[r²SCAN+rVV10] wurtzite AlN with Y on 33.3% of the cation sites, (0001) film at -3% biaxial strain, one quasi-random Al32Y16N48 cell: Bader charge of Al (average) = 2.48 e
[r²SCAN+rVV10] (Mg, Ti) co-doped layered hexagonal AlN with 8.33% Mg and 8.33% Ti on the cation sites, layers held flat, pinned to the wurtzite polymorph's (0001) surface mesh, biaxial in-plane strain of +3%, cation disorder from a single Al40Mg4Ti4N48 SQS: Bader charge of Al (average) = 2.53 e, Bader charge of Mg (average) = 1.70 e, Bader charge of Ti (average) = 2.06 e, Bader charge of N (average) = -2.42 e
[r²SCAN+rVV10] (Ga, Gd) co-doped layered hexagonal AlN with 8.33% Ga and 8.33% Gd on the cation sites, layers held flat, fully relaxed, single Al40Ga4Gd4N48 SQS: Bader charge of Al (average) = 2.52 e, Bader charge of Ga (average) = 1.70 e, Bader charge of Gd (average) = 1.85 e, Bader charge of N (average) = -2.39 e
[r²SCAN+rVV10] (Zn, Mo) co-doped layered hexagonal AlN with 25% Zn and 8.33% Mo on the cation sites, layers held flat, fully relaxed, single Al32Zn12Mo4N48 SQS (remark: an electronic state is unsure): Bader charge of Al (average) = 2.52 e, Bader charge of Mo (average) = 2.18 e, Bader charge of Zn (average) = 1.17 e, Bader charge of N (average) = -2.15 e